Compound, System, Functional, Remark, Result
cubic ZnS (F-43m) with Al on 1.56% of the Zn sites (4.0×10²⁰ cm⁻³), "periodic array of neutral dopants, at the undoped r2SCAN lattice, no spin-orbit coupling", TASK on r²SCAN geometries, not checked against measurements, "ΔEV on doping (host-core aligned) -0.025 eV; VBM spectral weight 96 %; VBM weight on Al 0.0 %; change in CBM energy due to doping, with the host atom cores as reference -0.055 eV; conduction-band-edge spectral weight after doping 99 %; aluminum character of the conduction band edge 0.7 %"
"In-site-doped InGaZnO4 (R3m, La/(La + In) = 6.25 at.%, N_La = 7.7×10²⁰ cm⁻³)", "crystal with separate Ga and Zn layers, neutral dopants in a periodic supercell, undoped r2SCAN lattice parameters, without SOC", LAK on r²SCAN geometries, not checked against measurements, "ΔEV on doping (host-core aligned) 0.008 eV; VBM spectral weight 98 %; VBM weight on La 0.1 %; change in CBM energy due to doping, with the host atom cores as reference 0.096 eV; conduction-band-edge spectral weight after doping 96 %; lanthanum character of the conduction band edge 0.2 %"
"Si-substituted InSb (F-43m, 6.25% Si occupancy on the Sb site, 9.0×10²⁰ cm⁻³)", "periodically arranged neutral impurities, cell dimensions from r2SCAN+rVV10 for the undoped crystal, no spin-orbit interaction", HSE06 on r²SCAN geometries, not checked against measurements, "ΔEV on doping (host-core aligned) 0.101 eV; VBM spectral weight 99 %; VBM weight on Si 2.9 %; change in CBM energy due to doping, with the host atom cores as reference 0.073 eV; conduction-band-edge spectral weight after doping 100 %; silicon character of the conduction band edge 2.7 %"
InAs (F-43m) with Ca on 6.25% of the In sites (1.1×10²¹ cm⁻³), "periodic array of neutral dopants, at the undoped r2SCAN+rVV10 lattice, no spin-orbit coupling", HSE06 on r²SCAN geometries, not checked against measurements, "ΔEV on doping (host-core aligned) 0.020 eV; VBM spectral weight 96 %; VBM weight on Ca 2.5 %; change in CBM energy due to doping, with the host atom cores as reference 0.253 eV; conduction-band-edge spectral weight after doping 87 %; calcium character of the conduction band edge 0.4 %"
"substitutionally Si-doped Zn2SnO4 (P4122) (12.5% of Zn sites, 3.1×10²¹ cm⁻³)", "neutral impurity under periodic boundary conditions, site surrounded by 4 O, site-symmetry group 1, cell held at the undoped r2SCAN lattice, without spin-orbit coupling", r²SCAN, not checked against measurements; the host is distorted throughout the cell, ΔEV on doping (host-core aligned) -0.051 eV; VBM spectral weight 62 %; VBM weight on Si 0.1 %
"C-substituted AlSb (F-43m, 3.12% C occupancy on the Sb site, 5.4×10²⁰ cm⁻³)", "periodically arranged neutral impurities, cell dimensions from r2SCAN+rVV10 for the undoped crystal, no spin-orbit interaction", r²SCAN, not checked against measurements, "ΔEV on doping (host-core aligned) 0.052 eV; VBM spectral weight 95 %; VBM weight on C 0.9 %; change in CBM energy due to doping, with the host atom cores as reference -0.003 eV; conduction-band-edge spectral weight after doping 63 %; carbon character of the conduction band edge 4.7 %"